When an individual Ga adatom on the Ru(0001) slab with all fcc sites occupied by H atoms is calculated with transition-state theory on rev-vdW-DF2 with r²SCAN+rVV10's prefactor (remark: the same calculation in r2SCAN+rVV10 missed its lab check on barriers; only a scale, as the barrier is under 3 kT), the hopping rate per path in the easiest direction at 25 °C is 1.1e+11 s⁻¹, the hopping rate per path in the easiest direction at 100 °C is 1.9e+11 s⁻¹, the hopping rate per path in the easiest direction at 250 °C is 3.5e+11 s⁻¹ and the hopping rate per path in the easiest direction at 400 °C is 4.9e+11 s⁻¹.
When the gas-phase formation of SiI4 and HBr from SiBrI3 and HI by protonolysis is calculated with ωB97M-V//ωB97X-D3(BJ) (remark: this method missed its lab check on activation energies), the singlet TS enthalpy relative to isolated reactants (T = 298 K) is 178.5 kJ mol⁻¹.